First-principles data

r²SCAN gives O6Se2Ti (No. 14) a shear modulus of 19 GPa and an E-modulus of 46 GPa.